compound & functional & remark & activation barrier from the adsorbed reactant [eV] \\
\hline
fragmentation of surface-bound Mo(NH₃)Cl₂ into surface-bound MoCl₂ and NH₃ on the (001) face of beta-Mo₂N terminated by molybdenum and nitrogen & optB88-vdW//rev-vdW-DF2 & the same calculation in rev-vdW-DF2 missed its lab check & 0.84 \\
CHCC* fragmentation step giving CH* + C2* on an Ni(111) slab & optB88-vdW//rev-vdW-DF2 & the same calculation in rev-vdW-DF2 missed its lab check & 1.19 \\